Calculated properties

crystal  system  method  remark  BE(Br 3d5/2) + Φ(adsorbate-free surface) − BE(Br 3d5/2, Br bonded to Hf in HfBr₄ gas) [eV]
Ru(0001), with a quarter layer of O in hcp hollows (2×2)  Br atom (bonded to Hf, and to Ru of the surface) of intact adsorbed HfBr4, coverage 0.99 per nm²  PBEsol ΔSCF on r2SCAN+rVV10 geometries  not checked against measurements; partly dissociated, with a bond stretched by over 18%; a bond of the surface opens  -1.81